| formula | case | functional | remark | ¹⁷⁷Hf A-tensor eigenvalue of smallest magnitude [MHz] | intermediate-magnitude principal value of the ¹⁷⁷Hf hyperfine tensor [MHz] | ¹⁷⁷Hf principal hyperfine coupling constant (largest in magnitude) [MHz] |
|---|---|---|---|---|---|---|
| m-hafnium dioxide | complex formed by Ca substituting for Hf and Nb substituting for Hf (Ca_Hf–Nb_Hf), charge 0, spin 1/2, about C1 symmetry, nucleus: Hf with 7 O at 2.04 to 2.25 Å, 3.79 Å from the atom with the most spin | HSE | this charge is never the stable one; the isotropic part lacks core polarization | -2.91 | -3.02 | -3.11 |